{"compound": "CuPbH4", "space_group": "P4/mmm, No. 123", "system": "with the lattice vectors of PbCdH4", "method": "SCAN", "average DOS within approximately ±0.2 eV of the Fermi level [states/eV per atom]": 0.316}
{"compound": "ReTa", "space_group": "Cmmm, No. 65", "system": "[010] axis strained uniaxially by +0.5%", "method": "r2SCAN", "average DOS within approximately ±0.2 eV of the Fermi level [states/eV per atom]": 0.456, "average band velocity magnitude at E_F [10⁵ m/s]": 7.445}
{"compound": "CuRuTaTi", "space_group": "F-43m, No. 216", "system": "(001) biaxial strain, ε = -2.4%", "method": "optB88-vdW", "average DOS within approximately ±0.2 eV of the Fermi level [states/eV per atom]": 0.842, "average band velocity magnitude at E_F [10⁵ m/s]": 2.419}
{"compound": "WZrS4", "space_group": "P-6m2", "system": "on the lattice of WMoS4", "method": "PBEsol", "remark": "doubtful", "average DOS within approximately ±0.2 eV of the Fermi level [states/eV per atom]": 0.209}
{"compound": "Al2Mg3Pd3", "space_group": "Pmm2, No. 25", "system": "with the lattice vectors of Pd3Cd3Al2", "method": "r2SCAN", "average DOS within approximately ±0.2 eV of the Fermi level [states/eV per atom]": 0.333}
{"compound": "V2TiWSi4", "space_group": "Pmm2, No. 25", "method": "RPBE", "average DOS within approximately ±0.2 eV of the Fermi level [states/eV per atom]": 0.482}
{"compound": "Zr2NbV2Re", "space_group": "C2/m", "system": "+1.5% biaxial strain in the (010) plane", "method": "optB86b-vdW", "average DOS within approximately ±0.2 eV of the Fermi level [states/eV per atom]": 1.135}
{"compound": "NiPt2Ru", "space_group": "P4/mmm, No. 123", "system": "-3.6% [110] uniaxial strain, lateral dimensions fixed", "method": "PBEsol", "average DOS within approximately ±0.2 eV of the Fermi level [states/eV per atom]": 1.435, "strain energy E_s [meV/atom]": 33.63, "tension-positive uniaxial stress [GPa]": -23.15}
{"compound": "PbAl2GeO6", "space_group": "P-3m1", "method": "LDA", "average DOS within approximately ±0.2 eV of the Fermi level [states/eV per atom]": 0.114}
{"compound": "ReSSe", "space_group": "P63mc, No. 186", "method": "PBE+D3(BJ)", "average DOS within approximately ±0.2 eV of the Fermi level [states/eV per atom]": 0.728}
{"compound": "ordered Ba0.5Sr0.5NbO3", "space_group": "Fm-3m, No. 225", "system": "(001) biaxial strain, ε = +0.5%", "method": "PBE", "average DOS within approximately ±0.2 eV of the Fermi level [states/eV per atom]": 0.241}
{"compound": "Ru2LaKSe6", "space_group": "P4/mmm, No. 123", "method": "vdW-DF-cx", "average DOS within approximately ±0.2 eV of the Fermi level [states/eV per atom]": 1.109, "electron spin polarization in an energy window around E_F [%]": -2.93, "largest local spin magnetic moment μ_spin [μB]": 0.651}
{"compound": "AgZrGe", "space_group": "I4/mmm, No. 139", "system": "[110] axis strained uniaxially by +0.5%", "method": "PBEsol", "average DOS within approximately ±0.2 eV of the Fermi level [states/eV per atom]": 0.287, "strain energy E_s [meV/atom]": 0.325, "tension-positive uniaxial stress [GPa]": 1.319}
{"compound": "Na6ZnGe2", "space_group": "C2/m", "system": "on the lattice of Na6ZnSn2", "method": "PBEsol", "average DOS within approximately ±0.2 eV of the Fermi level [states/eV per atom]": 0.109}
{"compound": "NbMoS3Se", "space_group": "P3m1", "method": "PBE", "average DOS within approximately ±0.2 eV of the Fermi level [states/eV per atom]": 0.454}
{"compound": "TaHfCN", "space_group": "R3m, No. 160", "method": "r2SCAN", "average DOS within approximately ±0.2 eV of the Fermi level [states/eV per atom]": 0.286, "average band velocity magnitude at E_F [10⁵ m/s]": 7.803}